Calculated properties

## stannite Cu2ZnGeSe4 (I-42m), Ir substituting for Ge, 1 in 4
MACE-MPA-0 (machine-learned potential) results
ΔE_sub: 1.67 eV